First-principles data

Calculations on Mn₂Fe₃ in C2/m, monoclinic with MEAM (force field) yield a softest optical mode frequency at q = 0 (negative if unstable) of 112.3 cm^-1.
Calculations on TaW₂Mo₂ in I4/mmm, tetragonal with GGA-PBE yield a softest optical mode frequency at q = 0 (negative if unstable) of 109.2 cm^-1.
Calculations on SnSi₂Ge₃ in Imm2, orthorhombic with SevenNet-0 (machine-learned potential) yield a softest optical mode frequency at q = 0 (negative if unstable) of 66.68 cm^-1.
With Stillinger-Weber (force field), we obtain for Cd2Zn3S4Se in R3m a softest optical mode frequency at q = 0 (negative if unstable) of 50.00 cm^-1.
With MACE-MPA-0 (machine-learned potential), we obtain for MgCdZnO₃ in Imm2, orthorhombic a softest optical mode frequency at q = 0 (negative if unstable) of 78.61 cm^-1.
With SevenNet-0 (machine-learned potential), we obtain for KLaTi2O6 in I-42m a softest optical mode frequency at q = 0 (negative if unstable) of -145.9 cm^-1.
With SevenNet-l3i5 (machine-learned potential), we obtain for GaAlNP in P3m1, trigonal a softest optical mode frequency at q = 0 (negative if unstable) of 108.8 cm^-1.
With GGA-PBE, we obtain for CdHg4Te5 in I-4m2 a softest optical mode frequency at q = 0 (negative if unstable) of 19.20 cm^-1.
With LDA, we obtain for KAuCl₄ in I4/mcm, tetragonal a softest optical mode frequency at q = 0 (negative if unstable) of 22.52 cm^-1.
With PET-OMat-S (machine-learned potential), we obtain for CeLaAl₂Si₂ in Imm2, orthorhombic a softest optical mode frequency at q = 0 (negative if unstable) of 103.6 cm^-1.
With PBE+D3(BJ), we obtain for CdZnCl4 in P2/m a softest optical mode frequency at q = 0 (negative if unstable) of 54.32 cm^-1.
Calculations on ZrNb₂ in Fmmm, orthorhombic with PET-OMAD-S (machine-learned potential) yield a softest optical mode frequency at q = 0 (negative if unstable) of 58.58 cm^-1.
With SevenNet-l3i5+D3(BJ) (machine-learned potential), we obtain for Bi₃SbSeTe₅ in Cm, monoclinic a softest optical mode frequency at q = 0 (negative if unstable) of 25.39 cm^-1.
With MACE-MPA-0+D3(BJ) (machine-learned potential), we obtain for In2SeS in P63mc a softest optical mode frequency at q = 0 (negative if unstable) of 23.87 cm^-1.
With PET-MAD-S 1.6 (machine-learned potential), we obtain for Au2Cu2InSn in I4mm a softest optical mode frequency at q = 0 (negative if unstable) of 37.90 cm^-1.
Calculations on MnFe2Ni3 in P2/m with MEAM (force field) yield a softest optical mode frequency at q = 0 (negative if unstable) of 59.93 cm^-1.